According to rev-vdW-DF2, SiF3 on Si-terminated PtSi(011) (cell axes b < a < c) pre-covered with 10.1 Si/nm² (surface cell area 1.58 nm²) has a net Bader charge on the adsorbate of -0.32 e, a work function change on adsorption of 0.29 eV and a highest harmonic wavenumber of the adsorbate of 900 cm-1.